Simulation summary

Crystal	Symmetry	Method	Result
Hf1 Sc1 Ti1	Cmcm	r2SCAN	Sc 3d contribution to N(EF) in states per eV per Sc atom 0.88; Hf 5d contribution to N(EF) in states per eV per Hf atom 0.68; Ti 3d contribution to N(EF) in states per eV per Ti atom 0.76
Hf3IrAl3Ge2	P-62m	r2SCAN	Hf 5d contribution to N(EF) in states per eV per Hf atom 1.08; Ir 5d contribution to N(EF) in states per eV per Ir atom 0.47; Al 3p contribution to N(EF) in states per eV per Al atom 0.21; Ge 4s contribution to N(EF) in states per eV per Ge atom 0.014; Ge 4p contribution to N(EF) in states per eV per Ge atom 0.11
Ca2 Ga4 Pd1 Zn3	P4̄m2	r2SCAN	Ca 3d contribution to N(EF) in states per eV per Ca atom 0.41; Pd 4d contribution to N(EF) in states per eV per Pd atom 0.30; Zn 3d contribution to N(EF) in states per eV per Zn atom 0.015; Ga 4s contribution to N(EF) in states per eV per Ga atom 0.059; Ga 4p contribution to N(EF) in states per eV per Ga atom 0.50
Mg3 Pb2 Ra1	C2/m	r2SCAN	Ra 6d contribution to N(EF) in states per eV per Ra atom 0.22; Pb 6s contribution to N(EF) in states per eV per Pb atom 0.026; Pb 6p contribution to N(EF) in states per eV per Pb atom 0.32
ordered LaRh₂Ge₁.₅Si₀.₅	P4̄m2	r2SCAN	La 5d contribution to N(EF) in states per eV per La atom 0.78; La 4f contribution to N(EF) in states per eV per La atom 0.091; Rh 4d contribution to N(EF) in states per eV per Rh atom 0.50; Ge 4s contribution to N(EF) in states per eV per Ge atom 0.054; Ge 4p contribution to N(EF) in states per eV per Ge atom 0.42; Si 3p contribution to N(EF) in states per eV per Si atom 0.53
Ga1 Ir1 Mg1 Pt1	F4̄3m	r2SCAN	Ir 5d contribution to N(EF) in states per eV per Ir atom 0.57; Pt 5d contribution to N(EF) in states per eV per Pt atom 0.42; Ga 4s contribution to N(EF) in states per eV per Ga atom 0.029; Ga 4p contribution to N(EF) in states per eV per Ga atom 0.26
Cu1 Ni1	R3̄m	r2SCAN	Ni 3d contribution to N(EF) in states per eV per Ni atom 1.60; Cu 3d contribution to N(EF) in states per eV per Cu atom 0.15
C2 P1 Sc4	Cmcm	r2SCAN	Sc 3d contribution to N(EF) in states per eV per Sc atom 0.24; C 2p contribution to N(EF) in states per eV per C atom 0.028; P 3p contribution to N(EF) in states per eV per P atom 0.034
Mg1 Pd1 Yb1	Pnma	r2SCAN	Yb 5d contribution to N(EF) in states per eV per Yb atom 0.51; Yb 4f contribution to N(EF) in states per eV per Yb atom 0.97; Pd 4d contribution to N(EF) in states per eV per Pd atom 0.11
Pt5AgAs	P4/mmm	r2SCAN	Pt 5d contribution to N(EF) in states per eV per Pt atom 0.65; Ag 4d contribution to N(EF) in states per eV per Ag atom 0.21; As 4s contribution to N(EF) in states per eV per As atom 0.074; As 4p contribution to N(EF) in states per eV per As atom 0.33
CePd6Cd	P4/mmm	r2SCAN	Ce 5d contribution to N(EF) in states per eV per Ce atom 0.27; Ce 4f contribution to N(EF) in states per eV per Ce atom 0.47; Pd 4d contribution to N(EF) in states per eV per Pd atom 0.076; Cd 4d contribution to N(EF) in states per eV per Cd atom 0.012
Rh3CuGa2	P-3m1	r2SCAN	Rh 4d contribution to N(EF) in states per eV per Rh atom 0.64; Cu 3d contribution to N(EF) in states per eV per Cu atom 0.35; Ga 4s contribution to N(EF) in states per eV per Ga atom 0.022; Ga 4p contribution to N(EF) in states per eV per Ga atom 0.11
Co1 Mo2 Pt1	Pmm2	r2SCAN	Mo 4d contribution to N(EF) in states per eV per Mo atom 0.51; Co 3d contribution to N(EF) in states per eV per Co atom 0.44; Pt 5d contribution to N(EF) in states per eV per Pt atom 0.18
Au1 Cu4 Ge3 Sr2	P4̄m2	r2SCAN	Sr 4d contribution to N(EF) in states per eV per Sr atom 0.37; Cu 3d contribution to N(EF) in states per eV per Cu atom 0.14; Au 5d contribution to N(EF) in states per eV per Au atom 0.097; Ge 4s contribution to N(EF) in states per eV per Ge atom 0.031; Ge 4p contribution to N(EF) in states per eV per Ge atom 0.59
Cs2BeVS4	Fddd	r²SCAN+rVV10	V 3d contribution to N(EF) in states per eV per V atom 1.89; S 3p contribution to N(EF) in states per eV per S atom 0.21
C15 LaNi2	Fd-3m	r2SCAN	La 5d contribution to N(EF) in states per eV per La atom 0.39; La 4f contribution to N(EF) in states per eV per La atom 0.057; Ni 3d contribution to N(EF) in states per eV per Ni atom 0.34